Calculated properties

crystal, space group, case, theory, volume [Å^3/atom]
BaSc2Mg intermetallic, Fm-3m, -, HSE06, 29.7
Zn2SnGeN4, I-4, under uniaxial strain of -0.5% in the [001] direction, PBEsol, 12.3